[r²SCAN] orthorhombic Mg₂Ti₃ [Cmcm] (remark: the magnetic order is undecided): maximum local magnetic moment = 0.13 μ_B, saturation magnetisation μ_0M_s = 0.00 T, modulus of the electron spin polarization P(EF) = 1 %, energy advantage of parallel spin alignment over the best alternative arrangement = 0.0 meV per magnetic atom
[r²SCAN] Sc5Ge2 [Ibam]: maximum local magnetic moment = 0.41 μ_B, saturation magnetisation μ_0M_s = 0.23 T, modulus of the electron spin polarization P(EF) = 51 %, energy advantage of parallel spin alignment over the best alternative arrangement = 5 meV per magnetic atom